r²SCAN ΔSCF on r²SCAN+rVV10 geometries run on bare NiSi(010), in the setting Pnma, whose b is the shortest axis, N atom (bonded to 2 C and Zr, and to Si of the surface; one of 2 alike) of intact adsorbed Zr(NEtMe)4, coverage 0.44 per nm² (remark: not checked against measurements; the thin slab distorts; the surface is metastable, as it has a lower form; partly dissociated, with a bond stretched by over 18%) finished: core-level N 1s binding-energy shift (relative to N bonded to 2 C and Zr in gaseous Zr(NEtMe)4, after adding the adsorbate-free surface's work function) = 0.96 eV, initial-state part of the N 1s shift (relative to N bonded to 2 C and Zr in gaseous Zr(NEtMe)4, after adding the adsorbate-free surface's work function) = 2.85 eV, final-state (screening) part of the N 1s shift (relative to N bonded to 2 C and Zr in gaseous Zr(NEtMe)4, after adding the adsorbate-free surface's work function) = -1.89 eV